ordered Sc0.5Al0.5N [C2/m], -1.6% biaxial strain in the (010) plane / PBE / unit-cell edge length a: 15.60 Å / lattice constant b: 3.072 Å / c lattice constant: 5.234 Å / D_calc: 4.200 g/cm3 / average nearest-neighbor distance: 2.106 Å / shortest N–neighbor distance in the first coordination shell: 2.058 Å
Bi2GaTl [P4/mmm], at 6 GPa / PBE / unit-cell edge length a: 4.686 Å / c lattice constant: 4.804 Å / D_calc: 10.89 g/cm3 / average nearest-neighbor distance: 3.314 Å / shortest Tl–neighbor distance in the first coordination shell: 3.314 Å / distance from thallium to the furthest atom in its first coordination sphere: 3.356 Å
Gd2Fe21B6 [Fm-3m] / PBE+U / unit-cell edge length a: 10.87 Å
W3MoSe6Te2 [P3m1], +0.75% biaxial strain in the (0001) plane / PBE+D3(BJ) / unit-cell edge length a: 3.358 Å / c lattice constant: 25.97 Å / D_calc: 9.012 g/cm3 / average nearest-neighbor distance: 2.574 Å / shortest W–neighbor distance in the first coordination shell: 2.543 Å / distance from tungsten to the furthest atom in its first coordination sphere: 2.712 Å
GaAl2ScO6 [R3] / r²SCAN / unit-cell edge length a: 4.953 Å / c lattice constant: 13.52 Å / D_calc: 4.591 g/cm3 / average nearest-neighbor distance: 1.898 Å
AlGa2InSb4 [Cm], +1% uniaxial strain along [100] / PBE / unit-cell edge length a: 14.97 Å / lattice constant b: 4.465 Å / c lattice constant: 7.737 Å / D_calc: 5.013 g/cm3 / average nearest-neighbor distance: 2.717 Å / shortest Al–neighbor distance in the first coordination shell: 2.705 Å
ZrBaTe6 [Amm2], -0.75% biaxial strain in the (001) plane / PBE+D3(BJ) / unit-cell edge length a: 4.268 Å / lattice constant b: 4.282 Å / c lattice constant: 26.14 Å / D_calc: 6.911 g/cm3 / average nearest-neighbor distance: 3.065 Å / shortest Zr–neighbor distance in the first coordination shell: 2.934 Å
Ru [Fm-3m] / PBE / unit-cell edge length a: 3.809 Å / D_calc: 12.15 g/cm3 / average nearest-neighbor distance: 2.693 Å [expt.: Ru (hexagonal close packed, P63/mmc): density = 12.2 g/cm³]